DFT results

crystal; symmetry; system; functional; remark; result
V_O near the a-Al2O3/a-InGaZnO4 interface; -; 1.4 Å into the a-Al2O3 from interface 2; HISS; "one site in one model; one charge is only metastable; a nearby site is lower; a lower state of another sort isn't counted; a lower structure may be missing; the same calculation in HSE06 missed its lab check"; "E(+2/+1) − EV, with EV of amorphous InGaZnO4 5.13 eV; E(+2/0) − EV, with EV of amorphous InGaZnO4 4.22 eV"
Mg5Tl2; Ibam; at the r2SCAN equilibrium geometry, lattice constants ordered c < a < b; PBEsol; -; "ρ₀λ product along a (constant mean free path approximation) 15.8 ×10⁻¹⁶ Ω m²; ρ₀λ product along b (constant mean free path approximation) 13.9 ×10⁻¹⁶ Ω m²; resistivity–mean free path product for transport along c, constant-λ approximation 16.0 ×10⁻¹⁶ Ω m²; ratio λ/⟨σ⟩ of mean free path to direction-averaged conductivity (constant λ) 15.2 ×10⁻¹⁶ Ω m²"
Ta; Im-3m; sheared along [-1-11] on the (112) plane with hydrostatic pressure held at 4 GPa, remaining stresses relaxed, stress and strain referenced to the hydrostatically compressed crystal; r²SCAN; past the first instability in r2SCAN; minimum acoustic wave modulus ρv_min² (17.5% shear strain) 7.6 GPa
gaseous In(allyl); -; name: (allyl)indium; binary-encounter-Bethe (BEB) theory on Hartree-Fock orbitals with an ωB97M-V threshold; "not checked against measurements; a structure keeps a stray imaginary mode"; "total electron-impact ionization cross section at 8 eV 0.160 Å²; total electron-impact ionization cross section at 10 eV 1.23 Å²; total electron-impact ionization cross section at 12 eV 2.28 Å²; total electron-impact ionization cross section at 15 eV 3.72 Å²; total electron-impact ionization cross section at 20 eV 6.18 Å²; total electron-impact ionization cross section at 30 eV 9.43 Å²"
amorphous Ga2O3; -; Ga atom (bonded to 4 O at 1.82 to 1.90 Å) (the higher in coupling of 2 such), defect-free, quenched sample 1; r2SCAN with semicore states; "such values missed their lab check; a learned potential made the glass"; gallium-71 quadrupolar coupling C_Q 18.6 MHz
CH3CCH3* → CH3CCH2* + H* on C49 TiSi2(021) (Si-terminated, a < c < b setting); -; -; harmonic transition-state theory on r2SCAN+rVV10//rev-vdW-DF2; the same calculation in rev-vdW-DF2 missed its lab check on barriers; "log10(kf/s⁻¹) at 200 °C 9.1; log10(kf/s⁻¹) at 300 °C 9.8; log10(kf/s⁻¹) at 400 °C 10.3; log10 of the reverse rate coefficient in s⁻¹ per surface site at 300 °C, for unit coverages of the reacting species 5.6"
interstitial F in amorphous In-Ga-Zn oxide (In:Ga:Zn = 5:1:3); -; charge -1, as a fluoride ion, with F bonded to In at 2.17 Å, Zn at 2.20 Å, Zn at 2.23 Å; r²SCAN; a learned potential made the glass; "highest harmonic vibrational frequency of the defect atoms (host fixed) 346 cm^-1; Bader partial charge on that fluorine -0.80 e"
single water molecule incorporated molecularly or as two hydroxyl groups in amorphous InGaZnO4 with a low density of 5.24 g cm⁻³; -; at a site beside a void where it rests at charge 0 as two hydroxyls, with O bonded to In at 2.06 Å, In at 2.09 Å, and O bonded to Zn at 2.02 Å, In at 2.33 Å, In at 2.38 Å, Fermi level at the conduction band minimum, against water vapour; HSE06; "a learned potential made the glass; not checked against measurements, and a related check on crystals missed; without dispersion; one site in one model"; energy of formation for charge state 0 -0.68 eV